TiZnGa in P-6m2, (11-20)-oriented surface, slab thickness = 12.5 Å | HSE (remark: doubtful: it includes the strain energy of another functional's geometry) | surface energy σ 1.47 J m⁻²
Mg2NiO3 in P-3m1, (11-20) surface, 8.9 Å film | HSE | surface energy σ 2.27 J m⁻²
YSc4Pd5 in P4/mmm, (110) surface, 9.4 Å film | PET-OMAD-S (machine-learned potential) | surface energy σ 1.14 J m⁻²
half-Heusler TiIrAs in F-43m, (110) surface, 8.3 Å film | r²SCAN | surface energy σ 1.90 J m⁻²